{"compound": "product complex of the gas-phase silylation Ru(CH3)Cp(CO)2 + SiH4 → Ru(SiH3)(CH3)(CO)2 + CpH", "system": "2S+1 = 1", "method": "PW6B95-D3(BJ)//ωB97X-D3(BJ)", "remark": "not checked against measurements", "298 K enthalpy referenced to the isolated reactants [kJ mol⁻¹]": 49.8}
{"compound": "third transition state in the aqueous cleavage of the Si-N bond of Si(NHSiH3)(NH2)2-NH2 (a cluster model of silicon nitride) by acid hydrolysis with H3O⁺", "system": "3 further explicit waters, etchant at 1 mol/L, associative path; at this point: 2 H transfers", "method": "B3LYP-D4/C-PCM", "silicon–nitrogen separation along the bond to the leaving group [Å]": 2.062, "absolute value of the imaginary frequency [cm^-1]": 733}
{"compound": "a-TiO2 slab with 4.1 surface OH per nm²", "system": "reaction [C4H10O3P]H* + HfCl4 → [C4H10O3P]HfCl3* + HCl at a full inhibitor layer of butylphosphonic acid (bound by BuPO3H2 + OH* → PC4H10O3* + H2O; 3.4 per nm²), less one molecule per cell,, 1.46 nm² periodic slab model", "method": "r²SCAN+rVV10", "remark": "an unconfirmed saddle; one patch of a glass that a learned potential made; the reference layer relaxed to a lower form", "H–Cl distance of the forming or breaking bond in the activated complex [Å]": 1.40, "Hf–O distance of the forming or breaking bond in the activated complex [Å]": 2.19, "O–H distance of the forming or breaking bond in the activated complex [Å]": 1.46, "Hf–Cl distance of the forming or breaking bond in the activated complex [Å]": 2.71}
{"compound": "alpha-quartz SiO2", "space_group": "P3221", "system": "(P_{Si}–Mg_{Si}) defect complex, charge state -1", "method": "r²SCAN", "Bader partial charge q on one oxygen atom lying 3.0 Å from the defect center [e]": -1.58, "Bader partial charge q on one oxygen atom lying 3.1 Å from the defect center [e]": -1.61, "Bader partial charge q on one silicon atom lying 3.4 Å from the defect center [e]": 3.23, "Bader partial charge q on one silicon atom lying 3.5 Å from the defect center [e]": 3.20, "Bader partial charge q on one silicon atom lying 3.8 Å from the defect center [e]": 3.23, "Bader partial charge q on one silicon atom lying 3.9 Å from the defect center [e]": 3.21}
{"compound": "non-crystalline In-Ga-Zn oxide with In, Ga and Zn in a 2:3:1 molar ratio", "method": "r²SCAN", "remark": "a learned potential made the glass", "average Bader charge of In [e]": 1.96, "average Bader charge of Ga [e]": 1.95, "average Bader charge of Zn [e]": 1.32, "average Bader charge of O [e]": -1.31}
{"compound": "clean C54-TiSi2(001)", "system": "reaction MoO2Cl2 → MoOCl2* + O* at a full inhibitor layer of 3-hexyne (bound by hexyne → C6H9* + H*; 2.6 per nm²), surface cell area 1.57 nm², p = 10 Pa", "method": "transition-state theory on optB88-vdW//r²SCAN+rVV10", "remark": "not checked against measurements; from a constrained structure, not a true saddle; its electronic state is in doubt; the slab has a lower form; with estimated vibrations", "Arrhenius activation energy at 400 °C, relative to the adsorbed state [eV]": 0.98, "log10 of the rate constant from the adsorbed state in s⁻¹ at 400 °C": 5.9, "log10 of the back-reaction rate constant in s⁻¹ at 400 °C": 11.5, "log10 of the forward turnover frequency in s⁻¹ at 400 °C, neglecting the reverse reaction": 4.2}
{"compound": "amorphous Ga2O3", "system": "Ga atom (neighbours O at 1.88, 1.89, 1.94, 1.95 and 1.99 Å; nearest metal Ga at 2.90 Å; 2.34 Å from the defect) at interstitial H (charge 0; as H on metal; nearest metals Ga at 1.8 Å, Ga at 2.3 Å, Ga at 2.7 Å, Ga at 3.0 Å and Ga at 3.0 Å)", "method": "LAK on r²SCAN geometries", "remark": "a learned potential made the glass; this form is never the stable one in HSE06", "s-projected atomic spin population (PAW sphere) [electrons]": -0.002, "p-orbital spin population in the atom's PAW sphere [electrons]": -0.001, "d contribution to the atomic spin moment inside the PAW sphere [electrons]": 0.004}
{"compound": "O interstitial in low-density amorphous InGaZnO4 (4.75 g/cm³)", "system": "peroxide site, bond lengths at q = 0: O–In 2.17 and 2.25 Å on one end, O–Zn 2.09 Å and O–In 2.16 Å on the other, E_F = E_C, μ_O = ½E(O2)", "method": "HSE", "remark": "a learned potential made the glass; not checked against measurements, and a related check on crystals missed; a single hole may be bound too weakly; one site in one model; includes a lasting rearrangement of the glass", "formation energy in charge state -1 [eV]": -0.01}
{"compound": "single molybdenum adatom on Cu(100) whose surface layer is a quarter In", "method": "GGA-PBEsol", "remark": "not checked against measurements; the adatom is metastable, as it's lower once it enters or rearranges the surface; the adatom is partly embedded, or the surface buckles under it; functionals disagree on its spin; the added element's arrangement is assumed", "lowest hopping diffusion barrier [eV]": 0.501, "energy barrier for the exchange mechanism with a surface atom [eV]": 0.188}
{"compound": "BaOs4Sb12 (barium osmium antimonide)", "space_group": "Im-3", "system": "r2SCAN-relaxed structure", "method": "r²SCAN + Boltzmann transport with a constant mean free path", "remark": "this method missed its lab check; the bands' parts of the mean Hall coefficient nearly cancel, so unequal scattering could change even its sign", "ordinary R_H at 295 K (low-field limit, negative if electron-like) [×10⁻¹⁰ m³/C]": 5.98}
{"compound": "monoclinic ZrO2", "space_group": "P21/c", "system": "point defect S_{O}, O site with 3 Zr ligands, mean bond length 2.09 Å, net spin moment 1 μB when the charge is +3 and 0 μB when it is +2, metastable geometry at charge +2", "method": "HISS", "remark": "it has rearranged away from the named sites; one charge is never the lowest (negative U); such values missed their lab check", "emission FWHM at 0 K for electron capture in charge state +3 [eV]": 0.57}
{"compound": "wurtzite-type Al0.67Sc0.33N with lutetium substituted on 4.17% of the cation sites", "system": "stress-free, Al30Sc16Lu2N48 SQS supercell, one configuration", "method": "r²SCAN", "ε_⊥^S (static, E ⊥ c)": 9.65, "ε_33^S (static)": 13.35}
{"compound": "CO2* on Rh(211)", "method": "r²SCAN+rVV10//rev-vdW-DF2", "remark": "the same calculation in rev-vdW-DF2 missed its lab check; the slab's lower magnetic state isn't used", "adsorption energy E_ads (negative = bound) [eV]": -1.05, "ΔE_f (vs. H2O(g), CH4(g), H2(g)) [eV]": 1.28}
{"compound": "EtOH adsorbed on Si(100)-(2×1), with one F on each dimer atom", "system": "coverage 0.85 × 10¹⁴ cm⁻², molecular state", "method": "rev-vdW-DF2//r²SCAN+rVV10", "remark": "not checked against measurements", "adsorption energy (negative if bound) [eV]": -0.54}
{"compound": "Ge(100)-(2×1), with one Br on each dimer atom", "system": "etch step (*Ge)2GeBr2 + HF(g) → (*Ge)GeBr2F + *GeH (HF breaking the Ge-Ge back bond; once the site has reacted with 1 Br2), 1.28 nm² cell", "method": "r²SCAN+rVV10", "remark": "includes the strain of a crowded layer; other bonds change too; the saddle covers only a later part of the step", "outward dipole moment of the cell at the TS relative to the unreacted surface [e Å]": -0.50, "Hirshfeld (stockholder) charge of the reacting fluorine atom in the activated complex [e]": -0.21, "Hirshfeld (stockholder) charge of the reacting hydrogen atom in the activated complex [e]": 0.01}
{"compound": "bare Ru(0001) surface", "system": "reaction Hf(NEtMe)4 → C12H31HfN4* + H* (by C-H scission; Hf(NEtMe)4 = tetrakis(ethylmethylamido)hafnium) at a full inhibitor layer of pyridine (bound by pyridine → pyridine*; 2.5 per nm²), less one molecule per cell,, 1.57 nm² periodic slab model", "method": "optB88-vdW//r²SCAN+rVV10", "remark": "not checked against measurements", "transition-state energy referenced to the reactants at infinite separation [eV]": -0.47, "activation barrier from the adsorbed state [eV]": 0.96, "ΔE‡ shift of the TS level by the inhibitor (inhibited − uninhibited, best site on each) [eV]": 2.15, "ΔE_rxn (separated reactants → adsorbed products) [eV]": -0.93}
{"compound": "one Br atom on suspended graphene with a hexagonal hexavacancy whose 6 edge carbons are substituted with O", "system": "as landed", "method": "HSE06-D3(BJ) on r²SCAN+rVV10 geometries", "total magnetic moment [Bohr magnetons]": 1}
{"compound": "gaseous GaBr3", "method": "rev-vdW-DF2//r²SCAN+rVV10", "remark": "only r2SCAN+rVV10 has a lab check's verdict", "dimerization energy per dimer, negative if bound [eV]": -0.80}
{"compound": "gaseous TiCl4(PH3)", "system": "name: tetrachloro(phosphine)titanium", "method": "ωB97M-V without VV10//ωB97X-D3(BJ)", "permanent electric dipole moment [D]": 4.22}
{"compound": "Ta4N5", "space_group": "I4/m", "system": "interstitial Ag", "method": "PBEsol on r²SCAN geometries", "remark": "not checked against measurements", "dissolution energy of Ag, referenced to bulk Ag [eV]": 4.37}
{"compound": "bare Mo(110) surface", "system": "reaction Mo(NtBu)2(NMe2)2 → Mo(NtBu)(NMe2)2* + NtBu* (Mo(NtBu)2(NMe2)2 = bis(tert-butylimido)bis(dimethylamido)molybdenum) at a full inhibitor layer of bis(dimethylamino)dimethylsilane (bound by SiMe2(NMe2)2 → SiC6H17N2* + ½ H2; 2.0 per nm²), less one molecule per cell,, surface cell area 1.54 nm², p = 10 Pa", "method": "transition-state theory on rev-vdW-DF2//r²SCAN+rVV10", "remark": "not checked against measurements; an unconfirmed saddle; the inhibitors move aside, over an unknown barrier; the product can fall back, so it assumes a further step that takes 1 s; with estimated vibrations", "log10(r_net / s⁻¹) per site at 150 °C, competing reactions neglected": 0.2, "log10(r_net / s⁻¹) per site at 250 °C, competing reactions neglected": -3.6, "log10(r_net / s⁻¹) per site at 350 °C, competing reactions neglected": -6.1}
{"compound": "aluminum vacancy defect on the (100)-oriented surface of CsCl-type RuAl terminated by Al atoms", "system": "unreconstructed surface, lowest-energy termination", "method": "PBEsol + transition-state theory with r²SCAN vibrations", "remark": "the same calculation in r2SCAN missed its lab check on pure metals' adatoms; uses lower magnetic states in which it wasn't relaxed", "log10[D_defect (cm²/s)] at T = 300 °C": -14.2, "log10 surface mass diffusivity δD [cm³/s], stoichiometric crystal, 100 °C": -45.5, "log10 surface mass diffusivity δD [cm³/s], stoichiometric crystal, 300 °C": -32.5, "log10 surface mass diffusivity δD [cm³/s], stoichiometric crystal, 400 °C": -28.9}
{"compound": "gas-phase reaction Ta(iPr)F4 → TaF4 + iPr", "method": "a collision-limit estimate on CCSD(T)//PBE0-D3(BJ)", "remark": "not checked against measurements", "log10 k_∞ (s⁻¹), upper bound, 200 °C": -10.3, "log10 k_∞ (s⁻¹), upper bound, 300 °C": -5.1, "log10 k_∞ (s⁻¹), upper bound, 400 °C": -1.5}
{"compound": "pseudomorphic Ti/ML-MoS2, where ML denotes a single layer of MoS2", "system": "2-layer film", "method": "r²SCAN+rVV10", "surface work function [eV]": 3.95, "min. distance, first deposited layer to substrate sulfur atoms [Å]": 2.41, "atoms-in-molecules (AIM) charge per atom of the first layer [e]": 0.59, "layer-resolved Hirshfeld spin moment per atom of the top layer, absolute value [Bohr magnetons]": 1.27, "d-band centre of the outermost atomic layer, referenced to the Fermi energy [eV]": 1.09}
{"compound": "Br loss from SF5Br⁺ to give SF5⁺ in the gas phase", "method": "ωB97M-V//ωB97X-D3(BJ)", "remark": "not checked against measurements", "ΔE_diss(0 K) [eV]": 0.46}
{"compound": "2-atom molybdenum cluster supported on bare β-Si3N4(0001)", "system": "lowest-energy isomer identified, without surface reaction", "method": "rev-vdW-DF2", "remark": "the same calculation in r2SCAN+rVV10 missed its lab check; an atom lies within the surface; the surface is metastable, as it has a lower form", "per-atom dissociation energy of the supported cluster into isolated adatoms [eV]": 0.45, "detachment energy of one atom to an isolated adatom [eV]": 0.90, "formation energy per metal atom (reference: bulk metal) [eV]": 0.61, "E_b/n relative to isolated gas-phase atoms (positive = bound) [eV]": 6.14}
{"compound": "Pca2₁ HfO2 with 3.12% Ca on cation sites, compensated by vacancies on 1.56% of O sites", "system": "(111) film with ε_xx = ε_yy = 0% in the film plane, one Hf31CaO63 SQS supercell, homogeneous reversal via space group Pbcm, O atoms traversing the cation planes", "method": "r²SCAN", "remark": "not checked against measurements", "switching barrier E_b [meV per formula unit]": 177.3, "end-point energy difference of the switching path (final minus initial) at fixed dopant arrangement [meV per formula unit]": -0.1, "half the switched polarization along c [μC/cm2]": 67.7}
{"compound": "fluorosilicate glass (SiOF) with 7% F (modelled as Si36F8O68)", "system": "one Xe atom, at one cell's bottleneck, in a ring of 10 Si and 10 O atoms, centred 1.17 Å from the nearest atom of the undisturbed glass, closest contact Xe to F 2.80 Å", "method": "r²SCAN on r²SCAN+rVV10 geometries", "remark": "not checked against measurements; the glass is a bond-switching model", "permeation energy barrier ΔE_perm (top of the easiest pathway through the glass, with the free gas as zero) [eV]": 2.22, "migration energy E_m (deepest site to the peak of the lowest-barrier path across the glass) [eV]": 2.15}
{"compound": "amorphous Al2O3 surface with OH at an areal density of 7.2 nm⁻²", "system": "surface O atom (bonded to 3 Al; accepting an H bond from O; 2.9 Å below the adsorbate-free surface's top heavy atom) beside reacted SiCl2 (turned into Cl2HOSi (with OH from the slab, on Al)), surface concentration Γ = 0.90 nm⁻²", "method": "PBEsol ΔSCF on r²SCAN+rVV10 geometries", "remark": "its lab check passed, but had no case like this; one small patch, and a learned potential made the glass; the surface is metastable, as it has a lower form; other products may be lower", "O 1s XPS peak position on a binding-energy scale zeroed at the adsorbate-free surface's vacuum level and calibrated with one measured line [eV]": 535.90, "O 1s BE shift from the substrate signal [eV]": -0.14}
{"compound": "SiHCl3* dissociation to SiHCl2* + Cl* over the hexagonal MoSi2(10-11) surface with Si termination", "method": "RPBE//rev-vdW-DF2", "remark": "not checked against measurements", "reaction energy relative to isolated adsorbed species, without coadsorbate interactions [eV]": -0.23}
{"compound": "one Rh atom on free-standing monolayer h-BN with a 21.8° tilt boundary of pentagons and heptagons, with B-B bonds", "system": "where it lands from below", "method": "r²SCAN+rVV10", "QTAIM charge of Rh [e]": 0.20, "Hirshfeld-partitioned spin magnetization on Rh [Bohr magnetons]": 0.91, "net spin moment [Bohr magnetons]": 1, "nearest-neighbor Rh–B distance [Å]": 2.22, "nearest-neighbor Rh–N distance [Å]": 2.26}
{"compound": "gas-phase DEA reaction SiOClBr + e⁻ → SiOBr + Cl⁻", "method": "r²SCAN-D4//ωB97X-D3(BJ)", "remark": "not checked against measurements", "thermochemical threshold E_th(0 K) [eV]": 0.60}